DFT results

compound & space group & case & theory & remark & result \\
\hline
the aqueous conversion of [MoO(C6H5O7)(H2O)2] (distorted octahedral, doublet, ligand bound by 1 alcohol O and 2 carboxyl O, protonated at carboxyl O) to [MoO(C6H6O7)(OH)(H2O)] (octahedral, doublet, ligand bound by 1 alcohol OH and 2 carboxyl O, protonated at carboxyl O and coordinated alcohol O) & - & balanced by liquid water; ligand, in any protonation state: citrate & LC-ωPBE-D3(BJ)/SMD//B3LYP-D4 with no outer waters & not checked against measurements & standard Gibbs energy change at 25 °C -2.8 kJ/mol \\
surface reaction C2H5_ads → C2H4_ads + H_ads on C54-type TiSi2(131) terminated by both Si and Ti atoms (axis convention a < b < c) & - & - & optB88-vdW//rev-vdW-DF2 & the same calculation in rev-vdW-DF2 missed its lab check & activation barrier from the adsorbed reactant 0.64 eV \\
oxidation of the Si–H bond in Si(OH)3-H by H2SO5 in aqueous solution & - & microsolvated by 3 additional waters, 1 M etchant with its components preassociated, oxidation via a stepwise route & ωB97M-V/C-PCM//B3LYP-D4 & this method missed its lab check & Gibbs energy of the reactant complex relative to the separated reactants (25 °C) 15.1 kJ/mol; Gibbs energy of the first transition state relative to the separated reactants (Si-O forms and 2 H transfers, 25 °C) 49.4 kJ/mol; Gibbs energy of the intermediate relative to the separated reactants (adduct, 25 °C) 50.9 kJ/mol; Gibbs energy of the second transition state relative to the separated reactants (H-O forms, Si-H breaks, O-O breaks and 2 H transfers, 25 °C) 100.6 kJ/mol; Gibbs energy of the product complex relative to the separated reactants (25 °C) -442.5 kJ/mol \\
one Sr atom on free-standing monolayer 1H-WS2 with a vacancy of one W and all its six S neighbours & - & where it lands, in a periodic sheet of 74 atoms & HSE06+rVV10 on r2SCAN+rVV10 geometries & - & highest filled level relative to the vacuum (on the atom's side) -5.47 eV; lowest empty level relative to the vacuum (on the atom's side) -4.75 eV \\
polar orthorhombic (Pca21) Hf0.25Zr0.75O2 with Mg on 3.12% of the cation sites and compensating vacancies on 1.56% of the O sites & - & stress-free, one quasi-random Zr24Hf7MgO63 cell, single domain, axis 1 the long one and 3 along the polarization as counted from fluorite & r2SCAN+rVV10 & not checked against measurements & piezoelectric constant e33 -1.42 C/m²; piezoelectric constant e31 -1.47 C/m²; piezoelectric constant e32 -1.73 C/m²; piezoelectric constant e15 -0.23 C/m²; piezoelectric constant e24 0.69 C/m² \\
polar orthorhombic (Pca21) HfO2 with Sc on 12.5% of the cation sites and compensating vacancies on 3.12% of the O sites & - & (111) film at +2% biaxial strain, one quasi-random Hf28Sc4O62 cell, uniform polarization reversal with the polar and spacer layers swapping roles & r2SCAN+rVV10 & not checked against measurements & switching barrier 49.1 meV per formula unit; energy of the reversed state relative to the start, with the dopants left in place 26.1 meV per formula unit; spontaneous polarization (half the charge switched along c) 42.1 μC/cm²; spontaneous polarization (normal to the film) 23.9 μC/cm² \\
amorphous In-Ga oxide (In:Ga = 2:1) & - & H atom (of a hydroxyl; nearest O at 0.985 and 1.84 Å; its O has In at 2.13 Å (which has 6 O), In at 2.16 Å (6 O)) at interstitial H (charge +1; as a hydroxyl; nearest metals In at 2.5 Å, In at 2.6 Å, In at 2.7 Å, In at 2.7 Å and Ga at 3.2 Å) & LAK on r2SCAN geometries & such values missed their lab check, which had only other elements; a learned potential made the glass & quadrupole coupling C_Q of ²H 0.232 MHz; field-gradient asymmetry η 0.05 \\
the aqueous oxidation of the Si-Si bond of SiH2(OH)-SiH3 (a cluster model of silicon) by peracetic acid with HF & - & 3 further explicit waters, etchant at 1 mol/L, its parts already together, multistep oxidation & ωB97M-V/SMD//B3LYP-D4 & this method missed its lab check & Gibbs energy barrier at 25 °C (largest rise from the reactants or any minimum reached first) 85.7 kJ/mol; log10 of the Eyring rate per bond in s⁻¹ (25 °C, 1 mol/L of preassociated etchant) -2.2 \\
adsorbate-free β-Si3N4(10-10) & - & C atom (in a molecule with no bond to the surface; bonded to 3 H and Ga; C-Ga 1.92 Å) of intact adsorbed GaMe3, adsorbed at a surface density of 0.76 × 10¹⁴ per cm² & PBEsol ΔSCF on r2SCAN+rVV10 geometries & not checked against measurements; partly dissociated, with a bond stretched by over 18%; at best metastable, as a reacted form is lower; less sure, as electrons probably drifted into a level that the hole pulls down; a charge-transfer final state, so the main line may lie higher & core-level C 1s binding-energy shift (relative to C bonded to 3 H and Ga in gaseous GaMe3) 2.12 eV \\
corundum (aluminum(III) oxide) & - & Ca substitutional on Al paired with a Ge substitutional on Al (Ca_Al–Ge_Al), charge 0, atom: Ca with 6 O at 2.07 to 2.33 Å, part of the defect & HSE06 ΔSCF on r2SCAN geometries & such values missed their lab check, which had only other elements & core-level Ca 2p binding-energy shift (relative to Ca on Al's site at charge -1) 0.59 eV \\
o-Hf0.5Zr0.5O2(100) on a-SiO2 & - & Si atom (bonded to 3 O at 1.62 to 1.63 Å and 1 Si at 2.40 Å; 1.2 Å from the defect's centre; 2.9 Å into the amorphous SiO2 from the interface) at an O vacancy (charge 0; 1.9 Å into the amorphous SiO2 from the interface) in a stack & PBEsol ΔSCF on HSE06 geometries & atoms' shifts narrowly missed their lab check; one small model of the interface; the alloy is an ordered stand-in; the frozen core made Si's shifts 12% too large in test molecules & core-level Si 2p binding-energy shift (relative to the same atom without the defect) -0.47 eV; initial-state part of the Si 2p shift (relative to the same atom without the defect) 0.05 eV; final-state (screening) part of the Si 2p shift (relative to the same atom without the defect) -0.52 eV \\
moly disilicide & #139 & bound H–vacancy pair, with the vacancy on the Mo site,, H adjacent to 1 Si & PBEsol on rescaled r2SCAN geometries & not checked against measurements & binding energy of interstitial H to the vacancy (positive if they attract, without zero-point energy) 0.54 eV; binding energy of interstitial H to the vacancy (positive if they attract, with zero-point energy from r2SCAN) 0.57 eV \\
(2×1) Si(100) with one hydrogen atom chemisorbed on each atom of the surface dimers & - & etch step H2O2(g) → H2O (near the surface, with no covalent bond to it) + O (on the site's neighbour Si and a further Si), with the surface's Si-Si parted (the first reaction of H2O2 near the Si-Si back bond of (*Si)2(*SiH)SiH; biaxially strained by -2%), lateral cell size: 1.14 nm² & rev-vdW-DF2//r2SCAN+rVV10 & r2SCAN+rVV10 missed its lab check on barriers; another bond may react more easily & activation barrier (from the adsorbed state) 0.59 eV; transition-state energy (relative to the separated reactants) 0.34 eV; overall barrier (largest rise from any state to a later one) 0.59 eV \\
the transition state of the gas-phase protolysis MoCp2Cl2 + CH3OH → Mo(CH3O)Cp2Cl + HCl & - & singlet path & ωB97X-D3(BJ) & - & Mo-Cl distance (breaking bond) 3.21 Å; Mo-Cl Mayer bond order (breaking bond) 0.35; H-O distance (breaking bond) 0.99 Å; H-O Mayer bond order (breaking bond) 0.86; Mo-O distance (forming bond) 2.98 Å; Mo-O Mayer bond order (forming bond) 0.17 \\
amorphous In-Ga oxide (In:Ga = 1:2) & - & Ga atom (bonded to 4 O; 3.36 Å from the defect) at interstitial H (charge -1; as H on metal; nearest metals Ga at 1.7 Å, In at 1.9 Å, In at 2.4 Å, Ga at 2.9 Å and Ga at 3.4 Å) & DFT (r2SCAN) & such values missed their lab check; a learned potential made the glass; usually not the lowest form at this charge & quadrupole coupling C_Q of ⁷¹Ga 22.3 MHz; field-gradient asymmetry η 0.29 \\
oxygen vacancy with added fluorine near the interface between Si4O5N2 and (001) silicon & - & z = 4.7 Å into amorphous Si4O5N2, with z = 0 at interface 1 & hybrid DFT (HSE06) & one site in one model; the defect moves or rebonds away from this site; its rebonding leaves an atom further out short of a bond; not checked against measurements & binding energy (positive if bound) relative to a free F atom (charge +1 before and after) 5.91 eV; binding energy (positive if bound) relative to a free F atom (Fermi level at the VBM of Si) 5.91 eV \\
bixbyite yttrium sesquioxide & - & Ge substitutional on Y (Ge_Y), on Y bonded to 6 O at 2.28 Å on average, magnetization 0 μB per cell at charge -1 and 1 μB per cell at charge -2, not the lowest-energy form at charge -1 & HISS & such values missed their lab check & vertical photoionization energy (electron release from charge -2) 2.45 eV \\
SiHCl2 adsorbed on Si-terminated TaSi2(10-12) precovered with 7.9 Br per nm² & - & periodic surface cell of 1.53 square nanometres & rev-vdW-DF2 & the surface itself rearranges; the layer rearranges into a higher form than its reference, and a lower one may exist; the layer has a lower arrangement that the search missed; may include a further rebuilding of the surface & shortest bond from adsorbate Si to surface Si 2.42 Å; longest Cl-Si bond length within the adsorbate 2.08 Å; Si-H bond length within the adsorbate 1.48 Å \\
reaction Co(Me-amd)2* → Co(CH3NC(CH3)NCH2)(Me-amd)* + H* on Co/Si-terminated CoSi(100) precovered with 5.1 CH3 per nm² & - & 1.56 nm² cell, Me-amd: N,N'-dimethylacetamidinate & RPBE//rev-vdW-DF2 & the reactant is unbound in this method, so this means little & activation barrier from the adsorbed reactant 1.45 eV \\
hexagonal lanthanum sesquioxide & - & Hf substitutional on La paired with a vacant O site (Hf_La–Va_O), charge -3, spin 1, on the O site with 4 La at a mean 2.39 Å, about Cs symmetry, nucleus: La with 6 O at 2.38 to 3.01 Å, with the most spin & r2SCAN on HSE06 geometries & the ground state is unsure & net spin on the atom (in its Voronoi cell) 0.388 electrons \\
bulk SiGe (F-43m) in which Cd substitutes for 6.25% of the Ge (N_Cd = 1.5×10²¹ cm⁻³) & - & long-range-ordered alloy, regularly spaced neutral dopants, constrained to the pristine r2SCAN cell, no SO coupling & HSE06 on r2SCAN geometries & not checked against measurements & number of free holes per dopant 2; computed band gap of the undoped host 1.091 eV \\
indium gallium zinc oxide & #10 & Al substitutional on Zn paired with a vacant In site (Al_Zn–Va_In), cation-ordered structure, In site coordinated by 6 O, average distance 2.19 Å, total magnetic moment 1 μB for q = -1 and 0 μB for q = -2 & HISS & such values missed their lab check & relaxation energy (charge -1, from the geometry of charge -2) 1.27 eV; Huang Rhys factor (charge -1, from the geometry of charge -2) 40; effective phonon energy (charge -1, along the -1/-2 configuration coordinate) 28 meV; relaxation energy (charge -2, from the geometry of charge -1) 1.38 eV; Huang Rhys factor (charge -2, from the geometry of charge -1) 38; effective phonon energy (charge -2, along the -1/-2 configuration coordinate) 33 meV \\
homogeneous gas reaction in which BBr3 and SiCl4 swap ligands to yield BBr2Cl and SiBrCl3 & - & - & ωB97X-D3(BJ) & - & activation entropy at 298 K and 1 bar (from separated reactants, singlet path) -169.3 J/(mol K); zero-point contribution to the activation enthalpy (from separated reactants, singlet path) 1.3 kJ/mol \\
Ga2O3 in the amorphous state & - & O atom (bonded to 2 Ga; to 3 Ga without the defect; 3.12 Å from the defect) at an O vacancy holding one H (charge +1; as H on metal; the missing O was bonded to 3 Ga; nearest metals Ga at 1.9 Å, Ga at 2.2 Å, Ga at 2.2 Å, Ga at 3.2 Å and Ga at 3.4 Å) & DFT (r2SCAN) & not checked against measurements; a learned potential made the glass; without the cell's charged background, about 0.2 eV higher per unit of positive charge; with the core hole its sign may differ & initial-state O 1s binding-energy shift (relative to its element's mean in the defect-free film) -1.08 eV; initial-state O 1s binding-energy shift (relative to the same atom without the defect) -0.53 eV \\
formation of Si(CH3)3 and HCl from SiH(CH3)3 and a free Cl atom via gas-phase abstraction & - & - & ωB97X-D3(BJ) & - & activation entropy at 298 K and 1 bar (from separated reactants, doublet path) -102.8 J/(mol K); zero-point contribution to the activation enthalpy (from separated reactants, doublet path) -11.7 kJ/mol \\
columbium carbide & #225 & vacancy-mediated migration of Zn, substitutional on the C site, paired with a C vacancy, chemical potentials limited by the elemental phases or spontaneous vacancy formation, competing compounds neglected & optB86b-vdW on r2SCAN geometries & the same calculation in r2SCAN missed its lab check; diffusion in real samples may be far faster & activation energy of diffusion with equilibrium vacancies (Nb-rich) 2.77 eV; activation energy of diffusion with equilibrium vacancies (C-rich) 2.89 eV \\
adsorbate-free Cu(100) & - & C atom (bonded to H, 2 C and Hf; one of 5 alike) of intact adsorbed HfCp(NMe2)3, adsorbed at a surface density of 0.99 × 10¹⁴ per cm² & r2SCAN on r2SCAN+rVV10 geometries & - & Bader charge of C (ground state) -0.16 e; range of the initial-state C 1s shifts over the like atoms (highest less lowest) 0.10 eV \\
the reaction AlH(CH3)2* → Al(CH3)2* + H* on Al-terminated Al3Ta(110) precovered with 8.6 Cl per nm² & - & 1.4 nm² cell & harmonic transition-state theory on r2SCAN+rVV10//rev-vdW-DF2 & the same calculation in rev-vdW-DF2 missed its lab check on clean surfaces' barriers; the layer has a lower arrangement that the search missed; the surface itself rearranges; counts from the reactant's rearranged layer; may include a further rebuilding of the surface; the barrier may be too low, as DFT didn't follow the whole path & log10 of the reaction probability per collision from the gas (300 °C, if the layer doesn't block it) 0.0 \\
galena (lead monosulfide) & - & C interstitial defect (C_i) & hybrid DFT (HSE06) & a lower state may be missing; a charge may not be stable; this method missed its lab check on levels & zero phonon line (electron capture at charge +4) 0.52 eV; relaxation energy (electron capture at charge +4) 0.46 eV; mean phonon energy (electron capture at charge +4) 32 meV; lower bound on the Huang Rhys factor (electron capture at charge +4) 14.2; classical barrier to nonradiative capture (electron capture at charge +4) 0.00 eV \\
hydroxylated m-ZrO2(-111) slab with 4.5 bridge-bonded OH per nm² of surface & - & surface Zr atom (bonded to 6 O, and to Cl of the adsorbate; 1.5 Å below the adsorbate-free surface's top heavy atom; one of 2 alike) beside intact adsorbed AlCl3, adsorbed at a surface density of 0.75 × 10¹⁴ per cm² & PBEsol ΔSCF on r2SCAN+rVV10 geometries & its lab check passed, but had no case like this; a bond of the surface opens; less sure for a transition metal in a compound & core-level Zr 3d5/2 binding-energy shift (relative to the substrate's own line) 0.05 eV \\
originally adsorbate-free (001) facet of anatase TiO2 after an uptake of 7.0 HF per nm² & - & removal of one surface atom as TiF4(g), in-plane supercell area: 1.28 nm2 & RPBE//r2SCAN+rVV10 & not checked against measurements; a rebuilt layer, which a real surface needn't reach; an upper bound; the starting surface has a lower form & removal energy (at the easiest site found, with any ligands taken from the surface) 1.81 eV \\
3C-SiC(001)-2×1 with the rest of the surface covered by H & - & reaction PH2* → PH* + H* (decomposition of an adsorbed fragment; the group's H moves to a surface Si atom that is bonded to its site) at the two atoms of one dimer (Si-PH2 and bare Si), 1.52 nm² simulation cell & rev-vdW-DF2//r2SCAN+rVV10 & r2SCAN+rVV10 missed its lab check on barriers; the reference surface relaxed to a lower form & activation barrier 1.00 eV; reverse barrier 1.28 eV \\